| compound | space group | case | functional | remark | surface energy σ [J m-2] |
|---|---|---|---|---|---|
| Hf5Ge3Si | #193 | (0001) face | r²SCAN | - | 1.94 |
| HgTe | F-43m | (210) surface | r2SCAN+rVV10 | - | 0.35 |
| Zn2Ti3O8 | P-1 | (511) surface | r²SCAN | - | 1.00 |
| BaSrPdTiO6 | #216 | (110) face | r²SCAN | - | 1.27 |
| LiCuAl2 | #225 | (210) face | r²SCAN | - | 0.84 |
| ScTa3C3 | Cmcm | (001) surface | GGA-PBEsol | - | 2.01 |
| LaNi5 | #191 | (11-21) face | DFT-LDA | - | 2.10 |
| Zr8C7As2 | P-3m1 | (0001) surface | r²SCAN | - | 0.05 |
| Pt2B | #160 | (0001) face | r²SCAN | - | 1.68 |
| Sr6Mg2Sb2Te5 | P-3m1 | (0001) surface | r2SCAN+rVV10 | - | 0.67 |
| MgIr2Al | #225 | (110) face | r²SCAN | - | 2.29 |
| NaCuTiO3 | #12 | (010) face | r²SCAN | - | 0.59 |
| TaNi2Be | #194 | (0001) face, NM calculation | GGA-PBEsol | - | 2.90 |
| SrAg2GeS4 | #154 | (0001) face | r2SCAN+rVV10 | perhaps lowered by a distortion | 0.52 |
| Bi2Mg3O6(OH)4 | #8 | (010) face | r2SCAN+rVV10 | - | 1.07 |
| Ga2Al4O9 | #165 | (11-23) face | r²SCAN | - | 1.93 |